Calculated properties

| Compound | Space group | Functional | Result |
|---|---|---|---|
| MnSrO3 | C2/c | r2SCAN+U | mean Bader basin volume V_Bader of Sr 16.6 Å3; mean Bader basin volume V_Bader of Mn 6.5 Å3; mean Bader basin volume V_Bader of O 13.1 Å3 |
| Cu3Ti3N | Fd-3m | r2SCAN | mean Bader basin volume V_Bader of Ti 10.3 Å3; mean Bader basin volume V_Bader of Cu 14.8 Å3; mean Bader basin volume V_Bader of N 11.4 Å3 |
| C10H10Cl2N2O4 | P2_1/c | r2SCAN+rVV10 | mean Bader basin volume V_Bader of C 7.9 Å3; mean Bader basin volume V_Bader of H 4.0 Å3; mean Bader basin volume V_Bader of O 15.9 Å3; mean Bader basin volume V_Bader of N 12.6 Å3; mean Bader basin volume V_Bader of Cl 26.1 Å3 |
| SnInLiCl4 | P2_1/m | r2SCAN+rVV10 | mean Bader basin volume V_Bader of Li 3.5 Å3; mean Bader basin volume V_Bader of In 30.7 Å3; mean Bader basin volume V_Bader of Sn 25.9 Å3; mean Bader basin volume V_Bader of Cl 33.0 Å3 |
| In2Ni8Sb | C2/m | r2SCAN | mean Bader basin volume V_Bader of Ni 11.9 Å3; mean Bader basin volume V_Bader of In 15.1 Å3; mean Bader basin volume V_Bader of Sb 16.6 Å3 |
| Ga5InCu | P4/mmm | r2SCAN | mean Bader basin volume V_Bader of Cu 14.5 Å3; mean Bader basin volume V_Bader of In 21.2 Å3; mean Bader basin volume V_Bader of Ga 18.7 Å3 |
| C15H10BBrF2N2 | P-1 | r2SCAN+rVV10 | mean Bader basin volume V_Bader of C 10.5 Å3; mean Bader basin volume V_Bader of H 6.1 Å3; mean Bader basin volume V_Bader of B 1.2 Å3; mean Bader basin volume V_Bader of N 12.3 Å3; mean Bader basin volume V_Bader of Br 38.8 Å3; mean Bader basin volume V_Bader of F 16.4 Å3 |
| Ni14RhAu | Amm2 | r2SCAN | mean Bader basin volume V_Bader of Ni 10.8 Å3; mean Bader basin volume V_Bader of Rh 14.1 Å3; mean Bader basin volume V_Bader of Au 15.9 Å3 |
| ZrRh2Sb | P6_3/mmc | r2SCAN | mean Bader basin volume V_Bader of Rh 18.9 Å3; mean Bader basin volume V_Bader of Zr 13.9 Å3; mean Bader basin volume V_Bader of Sb 19.7 Å3 |
| PbTi3O7 | P21/m | r2SCAN | mean Bader basin volume V_Bader of Pb 20.7 Å3; mean Bader basin volume V_Bader of Ti 7.0 Å3; mean Bader basin volume V_Bader of O 13.2 Å3 |
| CsAc(SeO4)2 | P-3 | r2SCAN | mean Bader basin volume V_Bader of Cs 38.3 Å3; mean Bader basin volume V_Bader of Ac 23.5 Å3; mean Bader basin volume V_Bader of Se 8.6 Å3; mean Bader basin volume V_Bader of O 19.7 Å3 |
| Sr6YMn(BO3)6 | P-1 | r2SCAN+U | mean Bader basin volume V_Bader of Sr 16.3 Å3; mean Bader basin volume V_Bader of Y 12.3 Å3; mean Bader basin volume V_Bader of Mn 7.9 Å3; mean Bader basin volume V_Bader of B 1.5 Å3; mean Bader basin volume V_Bader of O 14.8 Å3 |
| Ta2Ba3Se9 | P2_1/c | r2SCAN+rVV10 | mean Bader basin volume V_Bader of Ba 27.5 Å3; mean Bader basin volume V_Bader of Ta 13.6 Å3; mean Bader basin volume V_Bader of Se 32.1 Å3 |
| Sb2XeF12 | P2_1 | r2SCAN+rVV10 | mean Bader basin volume V_Bader of Sb 8.4 Å3; mean Bader basin volume V_Bader of Xe 30.2 Å3; mean Bader basin volume V_Bader of F 15.8 Å3 |
| NpPd3K2S6 | Fmmm | r2SCAN | mean Bader basin volume V_Bader of K 22.0 Å3; mean Bader basin volume V_Bader of Pd 19.5 Å3; mean Bader basin volume V_Bader of Np 18.6 Å3; mean Bader basin volume V_Bader of S 27.8 Å3 |
| Li3InN2 | Ia-3 | r2SCAN | mean Bader basin volume V_Bader of Li 3.1 Å3; mean Bader basin volume V_Bader of In 16.2 Å3; mean Bader basin volume V_Bader of N 19.4 Å3 |
| ZnCrO5P | C2/c | r2SCAN+U | mean Bader basin volume V_Bader of Zn 10.9 Å3; mean Bader basin volume V_Bader of Cr 7.7 Å3; mean Bader basin volume V_Bader of P 2.9 Å3; mean Bader basin volume V_Bader of O 13.7 Å3 |
| Ga6TiSc | P4/mmm | r2SCAN | mean Bader basin volume V_Bader of Sc 11.0 Å3; mean Bader basin volume V_Bader of Ti 11.3 Å3; mean Bader basin volume V_Bader of Ga 17.7 Å3 |
| AmSb3O9 | Cmcm | r2SCAN | mean Bader basin volume V_Bader of Am 20.0 Å3; mean Bader basin volume V_Bader of Sb 8.9 Å3; mean Bader basin volume V_Bader of O 13.6 Å3 |
| HfAgBa2Se5 | Cmc2_1 | r2SCAN+rVV10 | mean Bader basin volume V_Bader of Ag 22.1 Å3; mean Bader basin volume V_Bader of Ba 26.3 Å3; mean Bader basin volume V_Bader of Hf 13.8 Å3; mean Bader basin volume V_Bader of Se 32.3 Å3 |
| Al4PdSc5 | P4/mmm | r2SCAN | mean Bader basin volume V_Bader of Sc 12.2 Å3; mean Bader basin volume V_Bader of Pd 26.0 Å3; mean Bader basin volume V_Bader of Al 25.6 Å3 |
| Zn2SiO5 | Imm2 | r2SCAN | mean Bader basin volume V_Bader of Zn 11.1 Å3; mean Bader basin volume V_Bader of Si 2.8 Å3; mean Bader basin volume V_Bader of O 15.5 Å3 |
| AlCuRhMg3Y3 | P-6 | r2SCAN | mean Bader basin volume V_Bader of Y 17.9 Å3; mean Bader basin volume V_Bader of Mg 8.8 Å3; mean Bader basin volume V_Bader of Rh 38.2 Å3; mean Bader basin volume V_Bader of Cu 39.4 Å3; mean Bader basin volume V_Bader of Al 40.6 Å3 |
| PuCsTe2 | R-3m | r2SCAN+rVV10 | mean Bader basin volume V_Bader of Cs 40.7 Å3; mean Bader basin volume V_Bader of Pu 23.8 Å3; mean Bader basin volume V_Bader of Te 49.4 Å3 |
| Pt2RhNi | I4/mmm | r2SCAN | mean Bader basin volume V_Bader of Ni 10.1 Å3; mean Bader basin volume V_Bader of Rh 13.7 Å3; mean Bader basin volume V_Bader of Pt 16.0 Å3 |
| IrNi4Zr | F-43m | r2SCAN | mean Bader basin volume V_Bader of Zr 11.9 Å3; mean Bader basin volume V_Bader of Ni 11.1 Å3; mean Bader basin volume V_Bader of Ir 19.1 Å3 |
| ramanite-(Cs) (CsB5O6(OH)4·2H2O) | - | r2SCAN+rVV10 | mean Bader basin volume V_Bader of Cs 35.5 Å3; mean Bader basin volume V_Bader of H 1.7 Å3; mean Bader basin volume V_Bader of B 1.5 Å3; mean Bader basin volume V_Bader of O 17.7 Å3 |
| Ta2FeSrN4 | Cmcm | r2SCAN | mean Bader basin volume V_Bader of Sr 14.4 Å3; mean Bader basin volume V_Bader of Fe 9.0 Å3; mean Bader basin volume V_Bader of Ta 10.9 Å3; mean Bader basin volume V_Bader of N 12.1 Å3 |
| Ga2CaTe4 | I422 | r2SCAN+rVV10 | mean Bader basin volume V_Bader of Ca 16.1 Å3; mean Bader basin volume V_Bader of Ga 16.2 Å3; mean Bader basin volume V_Bader of Te 41.5 Å3 |
| TiCeNaO4 | P4/nmm | r2SCAN+U | mean Bader basin volume V_Bader of Na 9.1 Å3; mean Bader basin volume V_Bader of Ce 16.9 Å3; mean Bader basin volume V_Bader of Ti 7.1 Å3; mean Bader basin volume V_Bader of O 14.7 Å3 |
| Y6ZnTe2 | Pnma | r2SCAN+rVV10 | mean Bader basin volume V_Bader of Y 23.5 Å3; mean Bader basin volume V_Bader of Zn 35.7 Å3; mean Bader basin volume V_Bader of Te 39.7 Å3 |
| CsRbPb2Sb2 | P3m1 | r2SCAN+rVV10 | mean Bader basin volume V_Bader of Cs 41.7 Å3; mean Bader basin volume V_Bader of Rb 31.3 Å3; mean Bader basin volume V_Bader of Pb 41.8 Å3; mean Bader basin volume V_Bader of Sb 44.9 Å3 |